First-principles data

According to r²SCAN, a neutral Se vacancy in Ag2Ga2SeS3 (C2) (Se-rich) has an energy of formation of 2.5 eV.